- cubic MgY3C (Pm-3m): MACE-MPA-0 (machine-learned potential) formation enthalpy -0.24 eV atom⁻¹
- FeCoB2 (Imm2): RPA@r2SCAN (remark: doubtful: it includes the strain energy of another functional's geometry) formation enthalpy -0.05 eV atom⁻¹
- monoclinic Na6Ga2As3P (Cm): DFT-LDA (remark: doubtful: it relaxed to a cell whose proportions differ from the given one's by over 8%) formation enthalpy -0.46 eV atom⁻¹
- tetragonal HfNbPd (P4/nmm): mBEEF formation enthalpy -0.49 eV atom⁻¹
- rhombohedral HfSn2Se6 (R-3): GGA-PBEsol (remark: doubtful: it includes the strain energy of another functional's geometry) formation enthalpy -0.61 eV atom⁻¹
- orthorhombic BaSbAs (Amm2): HSE06 hybrid DFT formation enthalpy -0.88 eV atom⁻¹
- monoclinic Sr2CaSnTe4 (P2/m): rSCAN (remark: doubtful: it includes the strain energy of another functional's geometry) formation enthalpy -1.51 eV atom⁻¹
- monoclinic Ba3Sr2SnS6 (C2): r2SCAN meta-GGA formation enthalpy -2.10 eV atom⁻¹
- trigonal Ga2AlN2P (P3m1): RPA@r2SCAN formation enthalpy -0.57 eV atom⁻¹
- trigonal RbScSe2 (P-3m1): PET-OMAD-S (machine-learned potential) formation enthalpy -1.58 eV atom⁻¹
- tetragonal WRh4 (I4/mmm): r2SCAN meta-GGA formation enthalpy -0.07 eV atom⁻¹
- hexagonal Cu3Ag3Al2 (P-62m): BEEF-vdW (remark: doubtful: it includes the strain energy of another functional's geometry) formation enthalpy -0.05 eV atom⁻¹